| Formula | Symmetry | System | Theory | Remark | Result |
|---|---|---|---|---|---|
| ordered Hf<sub>0.5</sub>Zr<sub>0.5</sub>O<sub>2</sub> | Pc | point defect Cr<sub>Hf</sub>, polar orthorhombic phase, Hf and Zr in alternate (001) planes, charge -1, spin 3/2, about C1 symmetry, nucleus: O with 1 Cr at 2.05 Å, 1 Zr at 2.12 Å and 1 Hf at 2.13 Å, 2.05 Å from the atom with the most spin | DD-PBE0 on HSE06 geometries | - | ¹⁷O isotropic hyperfine coupling constant 3.04 MHz; ¹⁷O dipolar hyperfine coupling T (A∥ = a<sub>iso</sub> + 2T) 1.34 MHz; net spin within the atom's Voronoi cell 0.016 electrons |
| slab of Pca2_1 Hf<sub>0.5</sub>Zr<sub>0.5</sub>O<sub>2</sub>(111) in contact on both sides with the (111) surface of short-circuited iridium electrodes | - | 6 cation planes thick, ordered alloy, fcc Ir strained to fit the film, abrupt single-domain model, polarization counted from cubic fluorite, with 1/2 O removed and 1/2 N added for each outermost cation at its top interface, polarized away from the top interface, at the interface that the polarization points toward | r²SCAN+rVV10 | not checked against measurements | number of contacts from film O to electrode Ir, normalized by interface area 6.6 per nm²; d<sub>min</sub>(O_film–Ir_electrode) 2.04 Å; mean interfacial bond length between film O and electrode Ir 2.09 Å; number of contacts from film Zr to electrode Ir, normalized by interface area 15.5 per nm²; d<sub>min</sub>(Zr_film–Ir_electrode) 2.86 Å; mean interfacial bond length between film Zr and electrode Ir 3.30 Å |